r2SCAN+rVV10 predicts that ZnLiCsTe$_2$ (I$\bar{4}$m2, #119) has a bulk modulus of 25 GPa.
r2SCAN predicts that CdAsP (I2$_1$2$_1$2$_1$, #24) has a bulk modulus of 48 GPa.
r2SCAN predicts that MoWNb$_3$ (C2/m, #12) has a bulk modulus of 219 GPa.
r2SCAN predicts that ZnGa2GeAs4 (I-42m) has a bulk modulus of 71 GPa.
r2SCAN+rVV10 predicts that InZn$_2$CuSe$_4$ (I$\bar{4}$2m, #121) has a bulk modulus of 66 GPa.
r2SCAN gives KCo2Se2 (I4/mmm) a bulk modulus of 42 GPa.
As measured, TiN (Fm-3m) has a bulk modulus of 325 GPa (cubic). r2SCAN predicts that δ-TiN has a bulk modulus of 297 GPa.
r2SCAN predicts that Ti$_4$C$_2$O (C2/m, #12) has a bulk modulus of 193 GPa.
r2SCAN gives Zr2Ni3Ga5 (Cmc21) a bulk modulus of 140 GPa.
r2SCAN+rVV10 gives K$_2$TeBr$_4$ (I4/mmm, #139) a bulk modulus of 14 GPa.
r2SCAN predicts that Re$_4$Zr$_9$O$_3$ (P6$_3$/mmc, #194) has a bulk modulus of 187 GPa.
r2SCAN predicts that rhombohedral Ca$_3$SiO$_5$ has a bulk modulus of 109 GPa.